## PdNi₂B in Cmcm, No. 63, (0 0 1) surface, 6.6 Å film
PBEsol results
density of states within about 0.2 eV of the Fermi energy: 0.678 states/eV per atom